DFT results

Compound  Space group  Functional  Result
SrNi2TeO6  R3  r²SCAN+U shifted to the HSE06 gap  refractive index at long wavelengths 1.97; electronic permittivity 3.89; refractive index at 589 nm 2.02; birefringence at long wavelengths 0.022; birefringence at 589 nm 0.022; Abbe number 29
C3H12F3N  Pnma, #62  r²SCAN+rVV10 shifted to the HSE06 gap  refractive index at long wavelengths 1.44; electronic permittivity 2.07; refractive index at 589 nm 1.44; birefringence at long wavelengths 0.010; birefringence at 589 nm 0.010; Abbe number 97
Ta2ZnO6  Imm2, #44  r²SCAN shifted to the HSE06 gap  refractive index at long wavelengths 2.15; electronic permittivity 4.61; refractive index at 589 nm 2.21; birefringence at long wavelengths 0.098; birefringence at 589 nm 0.112; Abbe number 27
PdCsHBr6  P-1, #2  r²SCAN+rVV10 shifted to the HSE06 gap  refractive index at long wavelengths 2.63; electronic permittivity 6.92; refractive index at 589 nm 2.97; birefringence at long wavelengths 0.609; birefringence at 589 nm 1.032; onset of direct absorption at 1 per μm 1.51 eV
Cs4PoO4  P-1, #2  r²SCAN+rVV10 shifted to the HSE06 gap  refractive index at long wavelengths 1.93; electronic permittivity 3.71; refractive index at 589 nm 2.00; birefringence at long wavelengths 0.084; birefringence at 589 nm 0.100; Abbe number 17
Ba2(ClO2)4·7H2O  C2/c, #15  r²SCAN+rVV10 shifted to the HSE06 gap  refractive index at long wavelengths 1.65; electronic permittivity 2.72; refractive index at 589 nm 1.67; birefringence at long wavelengths 0.090; birefringence at 589 nm 0.095; Abbe number 52
K5Li2NdF10  Pnma  r²SCAN shifted to the HSE06 gap  refractive index at long wavelengths 1.43; electronic permittivity 2.05; refractive index at 589 nm 1.44; birefringence at long wavelengths 0.002; birefringence at 589 nm 0.002; Abbe number 100
Ge2TeS  P21/m  r²SCAN shifted to the HSE06 gap  refractive index at long wavelengths 4.63; electronic permittivity 21.5; refractive index at 589 nm 3.93; birefringence at long wavelengths 1.530; birefringence at 589 nm 3.307; onset of direct absorption at 1 per μm 1.18 eV
Na3RhH6  Pnma  r²SCAN shifted to the HSE06 gap  refractive index at long wavelengths 1.81; electronic permittivity 3.27; refractive index at 589 nm 1.86; birefringence at long wavelengths 0.025; birefringence at 589 nm 0.031; Abbe number 24
CoNi2K2O6  C2/m, #12  r²SCAN+U shifted to the HSE06 gap  refractive index at long wavelengths 2.28; electronic permittivity 5.22; refractive index at 589 nm 2.52; birefringence at long wavelengths 0.554; birefringence at 589 nm 0.799; onset of direct absorption at 1 per μm 2.25 eV
AgKH2  I-42d, #122  r²SCAN shifted to the HSE06 gap  refractive index at long wavelengths 2.08; electronic permittivity 4.31; refractive index at 589 nm 2.18; birefringence at long wavelengths 0.003; birefringence at 589 nm 0.001; Abbe number 13
CrSrF6  Fm-3m, #225  r²SCAN+U shifted to the HSE06 gap  refractive index at long wavelengths 1.44; electronic permittivity 2.06; refractive index at 589 nm 1.45; Abbe number 33; onset of direct absorption at 1 per μm 3.37 eV; theoretical onset above band gap 0.14 eV
C9H9CrNO7  Cc, #9  r²SCAN+rVV10 shifted to the HSE06 gap  refractive index at long wavelengths 1.80; electronic permittivity 3.25; refractive index at 589 nm 1.87; birefringence at long wavelengths 0.117; birefringence at 589 nm 0.153; Abbe number 15
Nd2BaO4  Pnma, #62  r²SCAN shifted to the HSE06 gap  refractive index at long wavelengths 1.99; electronic permittivity 3.96; refractive index at 589 nm 2.03; birefringence at long wavelengths 0.033; birefringence at 589 nm 0.036; Abbe number 36
ZnSrCl4  I4_1/a, #88  r²SCAN+rVV10 shifted to the HSE06 gap  refractive index at long wavelengths 1.76; electronic permittivity 3.08; refractive index at 589 nm 1.78; birefringence at long wavelengths 0.015; birefringence at 589 nm 0.017; Abbe number 45
Hg3TlF7  C2/m, #12  r²SCAN shifted to the HSE06 gap  refractive index at long wavelengths 1.86; electronic permittivity 3.46; refractive index at 589 nm 1.93; birefringence at long wavelengths 0.032; birefringence at 589 nm 0.033; Abbe number 15